Simulation summary

Pd₂Ba₆I₃Br (space group C2/m, No. 12) was studied in r²SCAN+rVV10, where its zz component of the Br electric-field-gradient tensor in its principal axis system equals 2.24 ×10²¹ V/m², its EFG asymmetry parameter η at the Br site equals 0.05, its absolute value of eQV_zz/h at the bromine nucleus equals 16.7 MHz and its position of the highest-frequency peak in the bromine NQR spectrum equals 8.36 MHz.